DFT-r2SCAN gives S-doped Cu Σ5 (210)[001] symmetric tilt grain boundary (fcc) (one solute atom per 0.86 nm²) (remark: not checked against measurements) an E_seg^FS (substitutional site in bulk Cu → as-cleaved surface site, negative = bound) of -2.48 eV.